r2SCAN gives mode I cleavage on (010) in titanium disilicide (TiSi2) (#70) (C54 cell with b < a < c, bulk layer spacing d = 1.20 Å at the cleavage plane, two mixed Ti–Si surfaces) a number of broken bonds per unit area of 51.3 per nm² and a longitudinal modulus along the plane normal of 338 GPa. r2SCAN gives cleavage on the (211) plane of TiN (Fm-3m) (cut between atomic planes 0.86 Å apart, with Ti and N outermost on both sides) a number of broken bonds per unit area of 36.5 per nm² and a longitudinal modulus along the plane normal of 564 GPa. r²SCAN+rVV10 predicts that mode I cleavage on (10-10) in boron nitride (BN) (#194) (hexagonal layer structure, separated at a 1.44 Å interplanar gap, each half ending in B and N atoms) has a number of broken bonds per unit area of 12.3 per nm² and a longitudinal modulus along the plane normal of 926 GPa. r2SCAN gives mode I cleavage on (110) in indium antimonide (InSb) (#216) (both surfaces In–Sb terminated, initial interplanar distance 2.32 Å at the cleavage plane) a number of broken bonds per unit area of 6.6 per nm² and a longitudinal modulus along the plane normal of 77 GPa.